Compound, Case, Theory, Remark, Relative stability of the F interstitial (energy above the lowest-energy F state there) [eV]
F diffusion along the coincidence-site-lattice interface between Rh(111) and β-Si3N4(0001), "25:3 coincidence cell, rotation angle 30°, Si3N4 strained by 2% and 2%", RPBE, "the same calculation in r2SCAN missed its lab check; an idealized interface; metastable, as the host can rebuild around the defect", 0.49